## bare TiN(100) surface, surface Ti atom (bonded to 5 N, and to C of the adsorbate; 0.1 Å above the adsorbate-free surface's top heavy atom) beside the adsorbed product of the step GaEt3 → GaEt2* + Et*, adsorbate coverage of 0.86 per nm²
r2SCAN ΔSCF on r2SCAN+rVV10 geometries results
remark: its lab check passed, but had no case like this; its calibration, in a metal, may not carry over; the product may have lower forms
Ti 2p3/2 binding energy (referenced to the Fermi level, calibrated to one measured line): 455.10 eV